We ran r2SCAN on O12SnV6 (R-3) and found that its hyperbolic window width ΔE is 0.00 eV, its C*_ab is 5, its CIELAB lightness is 47, its CIELAB a* is 0.00, its b* value is -5 and its lowest of the three principal plasma energies is 0.56 eV.